Simulation summary

Compound  System  Functional  Br Hirshfeld spin population  Hirshfeld ρs per I atom
gaseous SiHBrI2⁻  doublet, anion of: bromodiiodosilane  ωB97X-D3(BJ)  0.06  0.24